Within BEEF-vdW, the Ca-Mg-In compound CaMgIn (space group P31m) is found to have a density of states N(E) averaged over approximately E_F ± 0.4 eV of 0.577 states/eV per atom.

Neutral interstitial Pb (Pb_i) in ruthenium cobalt lead oxide RuCoPbO6 (space group P312) (cell size N_atoms = 27) was studied in r²SCAN-L, where its density of states N(E) averaged over approximately E_F ± 0.4 eV equals 0.366 states/eV per atom, its spin polarisation in the vicinity of the Fermi level equals 1.11 %, its total magnetic moment per cell equals 5.335 μB and its largest on-site spin moment equals 1.255 μB.

Within AM05, the Sr-Pt-Pd-Ga compound Sr2PtPd3Ga4 (space group P-4m2) is found to have a density of states N(E) averaged over approximately E_F ± 0.4 eV of 0.511 states/eV per atom.

Within MS-PBEl, Pb replacing Mg (Pb_Mg) (6-fold site) in Sr-Mg compound SrMg5 (space group P6/mmm) (6.67% Pb doping) is found to have a density of states N(E) averaged over approximately E_F ± 0.4 eV of 0.489 states/eV per atom.

Ca substituting for Mg in MgY3O (space group R-3m) (1 in 7) was studied in DFT-PBEsol, where its density of states N(E) averaged over approximately E_F ± 0.4 eV equals 0.823 states/eV per atom.

Within DFT-HSE06, Mg replacing Ni (Mg_Ni) in β-NiAl (1/16 substitution) is found to have a density of states N(E) averaged over approximately E_F ± 0.4 eV of 0.299 states/eV per atom.

the La-Rh-Pd-Ga compound LaRhPdGa2 (space group I-4m2) was studied in DFT-PBEsol, where its density of states N(E) averaged over approximately E_F ± 0.4 eV equals 0.605 states/eV per atom.

the Ba-Cu-Ga compound Ba2CuGa7 (space group Cmm2) was studied in DFT-PBEsol (remark: doubtful), where its density of states N(E) averaged over approximately E_F ± 0.4 eV equals 0.345 states/eV per atom.

Within OFR2, BaNi3Zn2 (space group P6/mmm) is found to have a density of states N(E) averaged over approximately E_F ± 0.4 eV of 0.520 states/eV per atom.

Within DFT-r2SCAN, Cu replacing Zr (Cu_Zr) (6-fold site) in hexagonal ZrO (1/18 substitution) is found to have a density of states N(E) averaged over approximately E_F ± 0.4 eV of 0.232 states/eV per atom.

A neutral F-site vacancy (V_F) in platinum silver fluoride PtAgF6 (space group R-3) (cell size N_atoms = 32) was studied in optB88-vdW, where its density of states N(E) averaged over approximately E_F ± 0.4 eV equals 0.678 states/eV per atom.

the scandium iridium oxide Sc2IrO6 (space group P42/mnm) was studied in MS-PBEl, where its density of states N(E) averaged over approximately E_F ± 0.4 eV equals 0.600 states/eV per atom.

Within DFT-PBEsol, C replacing N (C_N) (site 2 of 3) in Ti8N4O (space group P-4m2) (1/8 substitution) is found to have a density of states N(E) averaged over approximately E_F ± 0.4 eV of 0.579 states/eV per atom.

the Cu-Al compound Cu5Al (space group P3m1) was studied in SCAN, where its density of states N(E) averaged over approximately E_F ± 0.4 eV equals 0.299 states/eV per atom.

Within DFT-HSE06, the cerium yttrium rhodium phosphide CeYRh2P2 (space group Pc) is found to have a density of states N(E) averaged over approximately E_F ± 0.4 eV of 0.490 states/eV per atom and a formation energy referenced to the I41md phases of YRhP and CeRhP of 1.095 meV atom⁻¹.

Ti replacing Cr (Ti_Cr) (site 1 of 3) in tungsten chromium nitride W5Cr3N8 (space group P3m1) (16.7% Ti doping) was studied in WC, where its density of states N(E) averaged over approximately E_F ± 0.4 eV equals 0.492 states/eV per atom, its spin polarisation in the vicinity of the Fermi level equals 19.72 %, its total magnetic moment per cell equals 9.518 μB and its largest on-site spin moment equals 1.890 μB.